Computed values

K6NbTlAs4 (Pnma) | r2SCAN+rVV10 | E_form -0.6 eV per atom